PET-OMAD-S (machine-learned potential) gives a Vac_{Zn}× center (site 2 of 3) in Sr2Zn4Ga3Ge (space group C222) (pure-element reservoirs, 30-atom supercell) a formation enthalpy of 1.15 eV.

HSE06 gives Cu2CdGeSSe3(010) surface (space group Cm) (12.0 Å thick layer) a mean nearest-neighbour (NN) spacing of 2.329 angstrom, a geometric slab thickness excluding atomic radii of 12.34 angstrom and a shortest interatomic distance of 2.151 angstrom.

LDA gives Ca2Zn3Al(010) surface (space group Cm) (8.9 Å thick layer) a density of electronic states g(E) within roughly 0.2 eV on either side of the Fermi level of 0.643 states/eV per atom.

r2SCAN predicts that IrRhCoAl3(110) surface (space group P4mm) (4.2 Å thick layer) has a spin polarization ratio near the Fermi energy of -5.56 % and a maximum spin magnetic moment on a single atom of 1.597 μB.

HSE06 predicts that the (010) surface of Zn2HfO4 (space group Pbam) (9.6 Å film) has an absorptance of the freestanding film at 589 nm of 0.000 % and an absorptance of the freestanding film at 193 nm of 5.189 %.

r²SCAN+rVV10 gives a neutral Cu-on-Ga antisite (next to 6 Cu) in Hf2NiCu3Ga2 (space group P3m1) (32-atom cell) a density of electronic states g(E) within roughly 0.4 eV on either side of the Fermi level of 0.440 states/eV per atom.

r2SCAN predicts that a Vac_{Mg}× center in MgCd3STe3 (space group R3m) (pure-element reservoirs, 32-atom supercell) (remark: doubtful) has a formation enthalpy of 3.94 eV.

LDA gives PdNiCu2 (space group R-3m) (remark: doubtful: it includes the strain energy of another functional's geometry) a ΔEf of 0.01 eV/atom.